{"formula": "(110) surface of germanium with every outermost atom terminated by a single hydrogen atom", "case": "etch step (*Ge)(*GeH)2Ge• + XeF2(g) → (*Ge)(*GeH)2GeF + XeF(g) (the dangling bond taking F from XeF2), 1.36 nm² supercell", "xc": "rev-vdW-DF2//r²SCAN+rVV10", "remark": "not checked against measurements; other bonds change too", "reaction energy (from the separated reactants to the separated products) [eV]": -2.03, "reaction energy (from the separated reactants to the adsorbed products, before desorption) [eV]": -4.35, "desorption energy of the gaseous product [eV]": 2.32}
{"formula": "CH₃OH* → CH₃O* + H* on Cp-precovered Rh(211) (1.7 Cp/nm²)", "case": "1.78 nm² surface supercell", "xc": "optB88-vdW//rev-vdW-DF2", "remark": "not checked against measurements; the search may have missed a lower arrangement of the layer", "reaction energy (each species adsorbed separately) [eV]": -0.60}